## Si0.5Ge0.5(100)-(2×1), with one H on each dimer atom, W atom (in F5W; bonded to 5 F, and to Si of the surface) of the adsorbed product of the step Si-H* + WF6 → Si-WF5* + HF, coverage 0.82 per nm²
r2SCAN+rVV10 results
remark: one random arrangement of the alloy; the product may have lower forms
min. W-F bond distance: 1.85 Å
d_max(W–F): 1.89 Å
tungsten–silicon bond distance to the surface: 2.55 Å
vertical position with respect to the top non-H surface atom prior to adsorption: 2.1 Å

## hydroxylated rutile SnO₂(110) slab, 4.7 terminal OH and 4.7 μ-OH per nm², W atom (in F5W; bonded to 5 F, and to O of the surface) of the adsorbed product of the step O-H* + WF6 → O-WF5* + HF, adsorbate coverage of 0.78 per nm²
r2SCAN+rVV10 results
remark: the product may have lower forms
min. W-F bond distance: 1.84 Å
d_max(W–F): 1.91 Å
tungsten–oxygen bond distance to the surface: 1.78 Å
vertical position with respect to the top non-H surface atom prior to adsorption: 1.8 Å